Calculated properties

PBEsol+SOC run on HfO6VW (space group P312) (remark: not the ground state) finished: DOS within ~0.2 eV of E_F = 0.257 states/eV per atom, largest single-site spin moment (m_max) = 1.944 μB, largest single-atom μ_orb (magnitude) = 0.114 μB
HSE06 hybrid DFT run on Au2Cu2La (space group I4/mmm) finished: computed band gap = 0.00 eV
HISS+SOC run on AgK3O2 (space group Ibam) finished: computed smallest direct gap = 3.650 eV
mBEEF run on PtBiTe (space group Pmn21) finished: computed band gap = 0.00 eV [measured: PtBiTe (pyrite type): band gap = 0 eV (a metal, no gap)]
GGA-PBEsol run on CaScSb (space group P4/nmm) finished: formation energy per atom = -0.85 eV/atom
r2SCAN+SOC run on CuHf2Mo (space group P4/mmm) finished: DOS within ~0.2 eV of E_F = 0.846 states/eV per atom, average electron speed at the Fermi level = 3.968 10⁵ m/s
vdW-DF2 run on hcp aluminium (space group P63/mmc), -0.8% uniaxial strain parallel to [0001] (remark: without LO-TO splitting) finished: highest optical phonon frequency at Γ = 279 cm^-1
GGA-PBEsol run on ScCo2Hf (space group Fm-3m) finished: net magnetization = 0.25 μB/atom
r2SCAN+rVV10 run on wolframite-type nickel(II) molybdate (space group P2/c) (remark: not the ground state) finished: net magnetization = 0.33 μB/atom
HSE06 hybrid DFT run on Ag3AuLa2 (space group Pmm2), under 2 GPa (remark: without LO-TO splitting) finished: highest optical phonon frequency at Γ = 161 cm^-1
HSE06 hybrid DFT run on AgAl2LiSe4 (space group I-42m), under +1.8% shear between [110] and [001] finished: computed band gap = 2.57 eV
HSE06 hybrid DFT run on zinc-blende beryllia, under 8 GPa finished: computed band gap = 8.81 eV [measured: BeO (P63mc) at ambient pressure: band gap = 10.5 eV]